DFT results

Compound & Functional & Remark & Result \\
\hline
β-Ga$_{2}$O$_{3}$(100) with a pentamagnesium digallide overlayer & r2SCAN with HSE06 band edges & this method failed its lab check & n-type barrier height 0.14 eV; p-type barrier height 4.04 eV \\
aluminum nitride (10$\bar{1}$0) with a titanium monosilicide overlayer & r2SCAN with HSE06 band edges & this method failed its lab check & n-type barrier height 2.54 eV; p-type barrier height 3.07 eV \\
In$_{2}$AsP(001) with a niobium monoxide overlayer & r2SCAN with HSE06 band edges & this method failed its lab check & n-type barrier height -0.17 eV; p-type barrier height 0.92 eV \\
Cd$_{2}$SeTe(001) with a rhenium overlayer & r2SCAN with HSE06 band edges & this method failed a lab check: a barrier's change between two contacts on one III–V crystal; this method failed a lab check: a barrier's change between two nitrides or other such compounds on Si or Ge & n-type barrier height 0.30 eV; p-type barrier height 0.80 eV \\
AlGaN$_{2}$(10$\bar{1}$0) with a Ti$_{4}$P$_{3}$ overlayer & r2SCAN with HSE06 band edges & this method failed its lab check & n-type barrier height 1.67 eV; p-type barrier height 2.51 eV \\
Co$_{2}$FeAl(100) contact on copper zinc germanium selenide (001) & r2SCAN+rVV10 with HSE06 band edges & this method failed a lab check: a barrier's change between two metals on one substrate & n-type barrier height 0.39 eV; p-type barrier height 0.40 eV \\
SiGe(001) with a tetraberyllium boride overlayer & r2SCAN with HSE06 band edges & this method failed its lab check & n-type barrier height 0.89 eV; p-type barrier height 0.15 eV \\
Rh(111) on YAlO3(100) (orthorhombic perovskite structure) & r2SCAN+rVV10 with HSE06 band edges & - & n-type barrier height 3.74 eV \\